[HSE06 on r²SCAN+rVV10 geometries] yttrium-doped Hf₀.₅Zr₀.₅O₂, monoclinic P21/c polymorph, 12.5% cation-site substitution, 3.12% of O sites vacant as compensation, film constrained in plane to the (001) net of the polar phase, biaxially strained by 0%, own lowest-energy orientation, alloy modeled by one Hf₁₄Zr₁₄Y₄O₆₂ SQS (remark: not checked against measurements): highest filled level relative to the polar Pca21 film's (aligned at the anions) = -0.06 eV, lowest empty level relative to the polar Pca21 film's (aligned at the anions) = -0.20 eV
[HSE06 on r²SCAN+rVV10 geometries] yttrium-doped HfO₂, monoclinic P21/c polymorph, 12.5% cation-site substitution, 3.12% of O sites vacant as compensation, film constrained in plane to the (001) net of the polar phase, biaxially strained by -2%, own lowest-energy orientation, alloy modeled by one Hf₂₈Y₄O₆₂ SQS (remark: not checked against measurements): highest filled level relative to the polar Pca21 film's (aligned at the anions) = -0.12 eV, lowest empty level relative to the polar Pca21 film's (aligned at the anions) = -0.28 eV
[HSE06 on r²SCAN+rVV10 geometries] Hf₀.₅Zr₀.₅O₂, tetragonal, S.G. P42/nmc, 6.25% of cation sites occupied by Sn, film constrained in plane to the (111) net of the polar phase, biaxially strained by +2%, own lowest-energy orientation, alloy modeled by one Hf₁₅Zr₁₅Sn₂O₆₄ SQS (remark: not checked against measurements; the tetragonal cell is distorted, and is tetragonal only on average): highest filled level relative to the polar Pca21 film's (aligned at the anions) = -0.06 eV, lowest empty level relative to the polar Pca21 film's (aligned at the anions) = 0.16 eV
[HSE06 on r²SCAN+rVV10 geometries] ZrO₂, tetragonal, S.G. P42/nmc, 12.5% of cation sites occupied by Ce, film constrained in plane to the (111) net of the polar phase, biaxially strained by -2%, own lowest-energy orientation, alloy modeled by one Zr₂₈Ce₄O₆₄ SQS (remark: not checked against measurements): highest filled level relative to the polar Pca21 film's (aligned at the anions) = -0.19 eV, lowest empty level relative to the polar Pca21 film's (aligned at the anions) = 0.03 eV
[HSE06 on r²SCAN+rVV10 geometries] charge-compensated Lu-doped tetragonal Hf₀.₅Zr₀.₅O₂ (P42/nmc) with Lu on 6.25% of cation sites and vacancies on 1.56% of O sites, film constrained in plane to the (001) net of the polar phase, biaxially strained by -2%, own lowest-energy orientation, alloy modeled by one Hf₁₅Zr₁₅Lu₂O₆₃ SQS (remark: not checked against measurements): highest filled level relative to the polar Pca21 film's (aligned at the anions) = -0.02 eV, lowest empty level relative to the polar Pca21 film's (aligned at the anions) = 0.73 eV
[HSE06 on r²SCAN+rVV10 geometries] tetragonal P42/nmc ZrO₂ with Al and Ta substituting 6.25% and 6.25% of the cations, respectively, film constrained in plane to the (001) net of the polar phase, biaxially strained by 0%, own lowest-energy orientation, alloy modeled by one Zr₂₈Al₂Ta₂O₆₄ SQS (remark: not checked against measurements): highest filled level relative to the polar Pca21 film's (aligned at the anions) = -0.13 eV, lowest empty level relative to the polar Pca21 film's (aligned at the anions) = 0.08 eV
[HSE06 on r²SCAN+rVV10 geometries] monoclinic (P21/c) HfO2 with Y on 6.25% of the cation sites and Ta on 6.25% of the cation sites, clamped to the polar phase's (001) plane at +2% biaxial strain, in its own lowest orientation, one quasi-random Hf28Y2Ta2O64 cell (remark: not checked against measurements): highest filled level relative to the polar Pca21 film's (aligned at the anions) = 0.08 eV, lowest empty level relative to the polar Pca21 film's (aligned at the anions) = -0.10 eV